{"compound": "Co4Nb5P4", "space_group": "I4/m, No. 87", "method": "DFT (r2SCAN)", "electron occupation of the 4d subshell per niobium atom": 4.4, "occupied Nb 4d band centre relative to EF [eV]": -3.11, "electron occupation of the 3d subshell per cobalt atom": 7.9, "occupied Co 3d band centre relative to EF [eV]": -2.53, "electron occupation of the 3p subshell per phosphorus atom": 3.6, "occupied P 3p band centre relative to EF [eV]": -5.58}
{"compound": "MnPdCuGa", "space_group": "F-43m", "method": "DFT (r2SCAN)", "electron occupation of the 4s subshell per gallium atom": 1.3, "occupied Ga 4s band centre relative to EF [eV]": -7.28, "electron occupation of the 4p subshell per gallium atom": 2.8, "occupied Ga 4p band centre relative to EF [eV]": -3.60}